DFT results

an O vacancy near the interface of amorphous HfO2 on amorphous InGaZn4O7, 3.7 Å into the amorphous HfO2 from interface 1, at a site bonded to 3 Hf; HISS (remark: one site in one model; shallow levels aren't counted; the defect moves or rebonds away from this site; a lower structure may be missing); charge state stable throughout the band gap of amorphous InGaZn4O7: 2 e